compound & symmetry & method & minimum optical phonon frequency ω_min at the Γ point (imaginary modes negative) [cm^-1] \\
\hline
tetragonal NbPt₂ & #139 & MACE-MPA-0 (machine-learned potential) & 107.7 \\
tetragonal CuFeSb & #129 & DFT-PBEsol & 90.76 \\
trigonal SrPtPoO₆ & #149 & DFT-PBEsol & 104.7 \\
RbFeO6I & P312 & CHGNet 0.3.0+D3(BJ) (machine-learned potential) & 59.45 \\
tetragonal ZrVAg & #129 & PET-OMat-S (machine-learned potential) & 58.78 \\
rhombohedral FeCo₃Ni₄ & #160 & PET-OMat-S (machine-learned potential) & 49.97 \\
rhombohedral ordered ZnSe₀.₆Te₀.₄ & #160 & Stillinger-Weber (force field) & 38.12 \\
tetragonal CaMgLa₂ & #99 & MACE-MPA-0 (machine-learned potential) & 64.51 \\
Y5PdTe4 & I4/m & DFT-PBEsol & 49.37 \\
monoclinic LiMgCl₂Br & #11 & PET-OMat-S (machine-learned potential) & 45.37 \\
monoclinic NbW₃Mo₆ & #11 & DFT-PBEsol & 112.2 \\
monoclinic Ga₂Ti₂O₇ & #14 & DFT-PBEsol & 23.19 \\
trigonal Ti₂Ni₃Cu & #164 & PET-OMat-S (machine-learned potential) & 93.99 \\
tetragonal Sc₃AgIn₂ & #123 & PET-MAD-S 1.6 (machine-learned potential) & 67.06 \\
tetragonal Rh₈Pt & #139 & SevenNet-0 (machine-learned potential) & 85.30 \\
Al5As2Sb3 & Cm & DFT-PBEsol & 56.50 \\
tetragonal LaSc₂Al₃ & #123 & MACE-MPA-0 (machine-learned potential) & 93.46 \\
Cr2GaN & R3m & DFT-PBEsol & 110.2 \\
tetragonal Ag₇Cu₃ & #123 & EAM (force field) & 39.26 \\
tetragonal ordered In₀.₆Ga₀.₄Sb & #119 & MACE-MPA-0 (machine-learned potential) & 38.37 \\
tetragonal YCu₂Ga₂ & #129 & PET-OMat-S (machine-learned potential) & 60.84 \\
monoclinic Nb₂TiC₃ & #12 & SevenNet-l3i5 (machine-learned potential) & 140.8 \\
tetragonal MgY₄In₃ & #139 & PET-MAD-S 1.6 (machine-learned potential) & 67.54 \\
trigonal NiAuIn₂ & #164 & PET-OMat-S (machine-learned potential) & 91.54 \\